Calculated properties

DFT-PBEsol gives Hf3SnGe2Si2O16 (C2) a ρ_calc of 7.725 g cm⁻³, a mean nearest-neighbour distance of 1.785 Å, an a-axis lattice constant of 6.745 Å, a unit cell dimension b of 10.50 Å, a length of lattice vector c of 6.748 Å and a β angle of the conventional unit cell of 90.03 deg.
DFT-PBE predicts that CaIrS2O (Cmcm) has a ρ_calc of 6.240 g cm⁻³, a mean nearest-neighbour distance of 2.277 Å, an a-axis lattice constant of 3.631 Å, a unit cell dimension b of 11.36 Å, a length of lattice vector c of 8.060 Å and an average distance d_avg from O to the 2 nearest atoms of 2.194 Å.
DFT-PBEsol gives Br₅Cl₃Cs₁₂O₂ (R32) a ρ_calc of 4.032 g cm⁻³, a mean nearest-neighbour distance of 3.088 Å, an a-axis lattice constant of 13.33 Å, a length of lattice vector c of 17.14 Å, an average distance d_avg from Cl to the 6 nearest atoms of 3.567 Å and an average distance d_avg from Br to the 6 nearest atoms of 3.579 Å.
DFT-PBEsol predicts that GeHfO₈SiZr (I4̄m2) has a ρ_calc of 6.147 g cm⁻³, a mean nearest-neighbour distance of 1.761 Å, an a-axis lattice constant of 6.639 Å, a length of lattice vector c of 6.110 Å, an average distance d_avg from Si to the 4 nearest atoms of 1.640 Å and an average distance d_avg from Ge to the 4 nearest atoms of 1.740 Å.
DFT-PBE predicts that Ag₆BiSbSe₆ (R3) has a ρ_calc of 6.671 g cm⁻³, a mean nearest-neighbour distance of 2.614 Å, an a-axis lattice constant of 11.84 Å, a length of lattice vector c of 8.928 Å, an average distance d_avg from Sb to the 3 nearest atoms of 2.633 Å and an average distance d_avg from Bi to the 3 nearest atoms of 2.762 Å.
DFT-PBE gives Ta3In (Fm-3m) a ρ_calc of 14.44 g cm⁻³, a mean nearest-neighbour distance of 2.907 Å, an a-axis lattice constant of 6.714 Å, an average distance d_avg from Ta to the 8 nearest atoms of 2.907 Å and an average distance d_avg from In to the 8 nearest atoms of 2.907 Å.
DFT (LDA) predicts that Co₂IrPdSi₈ (P2/m) has a ρ_calc of 6.499 g cm⁻³, a mean nearest-neighbour distance of 2.296 Å, an a-axis lattice constant of 6.618 Å, a unit cell dimension b of 3.822 Å, a length of lattice vector c of 6.842 Å and a β angle of the conventional unit cell of 108.8 deg.
DFT-PBE predicts that H₂KP (P2₁/m) has a ρ_calc of 1.419 g cm⁻³, a mean nearest-neighbour distance of 1.821 Å, an a-axis lattice constant of 5.426 Å, a unit cell dimension b of 4.376 Å, a length of lattice vector c of 7.120 Å and a β angle of the conventional unit cell of 94.02 deg.
DFT (LDA) predicts that AlN₂Sc (C2/m) has a ρ_calc of 4.330 g cm⁻³, a mean nearest-neighbour distance of 2.068 Å, an a-axis lattice constant of 13.25 Å, a unit cell dimension b of 2.990 Å, a length of lattice vector c of 5.957 Å and a β angle of the conventional unit cell of 103.1 deg.
DFT-PBE predicts that Hg₂PbS₅Sn₂ (I4/mmm) (remark: doubtful: the cell's symmetry or starting geometry may have kept it from a lower structure) has a ρ_calc of 6.926 g cm⁻³, a mean nearest-neighbour distance of 2.741 Å, an a-axis lattice constant of 4.130 Å, a length of lattice vector c of 28.28 Å and an average distance d_avg from Hg to the 6 nearest atoms of 2.845 Å.
DFT-PBEsol gives Hf2SnSiO8 (I-4m2) a ρ_calc of 7.390 g cm⁻³, a mean nearest-neighbour distance of 1.839 Å, an a-axis lattice constant of 6.681 Å, a length of lattice vector c of 6.361 Å, an average distance d_avg from Si to the 4 nearest atoms of 1.653 Å and an average distance d_avg from Sn to the 4 nearest atoms of 1.915 Å.
DFT-r2SCAN gives Ag₆AsCa₆P₄Sb (P6̄) a ρ_calc of 5.304 g cm⁻³, a mean nearest-neighbour distance of 2.793 Å, an a-axis lattice constant of 7.160 Å, a length of lattice vector c of 8.521 Å, an average distance d_avg from As to the 9 nearest atoms of 2.969 Å and an average distance d_avg from Sb to the 9 nearest atoms of 3.028 Å.
DFT-PBE predicts that TlPbBr3 (Pnma) has a ρ_calc of 5.979 g cm⁻³, a mean nearest-neighbour distance of 3.114 Å, an a-axis lattice constant of 9.505 Å, a unit cell dimension b of 4.500 Å, a length of lattice vector c of 16.92 Å and an average distance d_avg from Tl to the 9 nearest atoms of 3.656 Å.
DFT-PBE predicts that Al₃GaIn₄O₁₂ (R3) has a ρ_calc of 6.005 g cm⁻³, a mean nearest-neighbour distance of 1.992 Å, an a-axis lattice constant of 5.265 Å, a length of lattice vector c of 27.71 Å, an average distance d_avg from Al to the 6 nearest atoms of 1.973 Å and an average distance d_avg from Ga to the 6 nearest atoms of 2.053 Å.
DFT-PBE gives NaO₂Sb (C2/c) a ρ_calc of 4.539 g cm⁻³, a mean nearest-neighbour distance of 2.085 Å, an a-axis lattice constant of 7.552 Å, a unit cell dimension b of 7.776 Å, a length of lattice vector c of 5.628 Å and a β angle of the conventional unit cell of 128.5 deg.
DFT-PBEsol predicts that Ba₄O₃S (Pm3̄m) has a ρ_calc of 5.440 g cm⁻³, a mean nearest-neighbour distance of 2.885 Å, an a-axis lattice constant of 5.770 Å, an average distance d_avg from O to the 6 nearest atoms of 2.885 Å and an average distance d_avg from S to the 6 nearest atoms of 2.885 Å.
DFT-PBEsol gives GePd₂Pt₂Si₃ (Pm) a ρ_calc of 10.50 g cm⁻³, a mean nearest-neighbour distance of 2.434 Å, an a-axis lattice constant of 5.600 Å, a unit cell dimension b of 3.553 Å, a length of lattice vector c of 6.038 Å and a β angle of the conventional unit cell of 90.30 deg.
DFT-PBEsol predicts that AlGa₃S₂SeTe (P1) has a ρ_calc of 4.109 g cm⁻³, a mean nearest-neighbour distance of 2.371 Å, an a-axis lattice constant of 6.933 Å, a unit cell dimension b of 6.938 Å, a length of lattice vector c of 10.03 Å and an average distance d_avg from Al to the 4 nearest atoms of 2.410 Å.
DFT-r2SCAN predicts that GaLaPt (P6̄2m) has a ρ_calc of 10.31 g cm⁻³, a mean nearest-neighbour distance of 2.849 Å, an a-axis lattice constant of 7.343 Å, a length of lattice vector c of 4.178 Å and an average distance d_avg from Ga to the 12 nearest atoms of 3.100 Å.
DFT-PBEsol predicts that HfO₈Si₃ (Pmmm) has a ρ_calc of 5.861 g cm⁻³, a mean nearest-neighbour distance of 1.816 Å, an a-axis lattice constant of 2.820 Å, a unit cell dimension b of 6.240 Å, a length of lattice vector c of 6.292 Å and an average distance d_avg from Si to the 6 nearest atoms of 1.842 Å.
DFT-PBEsol gives CLiNaO₃ (C2/m) a ρ_calc of 2.312 g cm⁻³, a mean nearest-neighbour distance of 1.584 Å, an a-axis lattice constant of 8.424 Å, a unit cell dimension b of 5.446 Å, a β angle of the conventional unit cell of 107.8 deg and an average distance d_avg from Na to the 6 nearest atoms of 2.334 Å.
DFT-PBE predicts that NbO₆Sr₂Ti (Fm3̄m) has a ρ_calc of 5.335 g cm⁻³, a mean nearest-neighbour distance of 2.161 Å, an a-axis lattice constant of 8.005 Å, an average distance d_avg from Nb to the 6 nearest atoms of 2.011 Å and an average distance d_avg from Ti to the 6 nearest atoms of 1.992 Å.
DFT-PBEsol predicts that Co₃Ni₃SSn₄Te₃ (Cm) has a ρ_calc of 8.243 g cm⁻³, a mean nearest-neighbour distance of 2.409 Å, an a-axis lattice constant of 10.61 Å, a unit cell dimension b of 5.337 Å, a length of lattice vector c of 9.262 Å and a β angle of the conventional unit cell of 107.3 deg.
DFT-PBE predicts that K2AgSb (Cmcm) has a ρ_calc of 3.618 g cm⁻³, a mean nearest-neighbour distance of 3.165 Å, an a-axis lattice constant of 10.61 Å, a unit cell dimension b of 8.353 Å, a length of lattice vector c of 6.375 Å and an average distance d_avg from Sb to the 2 nearest atoms of 2.723 Å.